First-principles data

At the HSE06 level, cotunnite-type SrH2 (Pnma) shows a calculated E_g of 4.12 eV.
According to HSE06, Ni1 P2 Sr1 (Cmcm) has a calculated E_g of 0.00 eV.
At the HSE06 level, Au1 Li1 Te1 (Cmcm) shows a calculated E_g of 1.82 eV.
At the r2SCAN+rVV10 level, Cs2 K8 O20 U5 (I4/mmm) shows a calculated E_g of 2.17 eV.